monoclinic ZrO2 [P21/c], Ru on Zr's site, charge +1, spin 3/2, about C1 symmetry, nucleus: Zr with 7 O at 2.05 to 2.33 Å, 3.37 Å from the atom with the most spin by HSE06 (remark: hardly checked against measurements for such a metal; the isotropic part is numerically unsure by about 3 MHz; the isotropic part lacks core polarization) -> smallest-magnitude principal value of the ⁹¹Zr hyperfine tensor -3.72 MHz, A(⁹¹Zr) principal value (middle in magnitude) -4.18 MHz, zirconium-91 principal hyperfine coupling (largest in magnitude) -5.85 MHz